DFT results

Nb2WMo4 (space group R3m), Sn substituting for Nb (site 1 of 2), 1 in 8 | MACE-MPA-0 (machine-learned potential) | ΔE_sub: 1.1 eV
TaPt3Se8 (space group #164), substitutional Cl on the Se site (Cl_Se) (site 2 of 4), 1 out of 24 | OFR2 (remark: doubtful: it includes the strain energy of another functional's geometry) | ΔE_sub: 0.4 eV
KYIn2Cl6 (space group #146), substitutional Tl on the In site (Tl_In) (site 2 of 2), 1 out of 6 | r2SCAN+rVV10 (remark: doubtful: it relaxed to a cell whose proportions differ from the given one's by over 8%) | ΔE_sub: -0.5 eV
In5Al2Sb7 (space group #8), substitutional Ga on the Al site (Ga_Al) (site 1 of 2), 1 out of 6 | MACE-MPA-0 (machine-learned potential) | ΔE_sub: 0.0 eV
RbSb2Se4 (space group P-1), As substituting for Se (site 3 of 4), 1 in 24 | rev-vdW-DF2 (remark: doubtful: this method may have relaxed the cell to another structure than the given one) | ΔE_sub: 1.5 eV
Hf2STe3 (space group Pm), Sb substituting for Te (site 2 of 3), 1 in 12 | HSE06+D3(BJ) | ΔE_sub: 1.7 eV
CuInTe2 (copper indium ditelluride) (space group #122), substitutional Ag on the Cu site (Ag_Cu), 1 out of 8 | DFT (PBEsol) | ΔE_sub: 0.1 eV
TiRhCo4 (space group F-43m), Zr substituting for Ti, 1 in 4 | r2SCAN+rVV10 (remark: doubtful) | ΔE_sub: -0.1 eV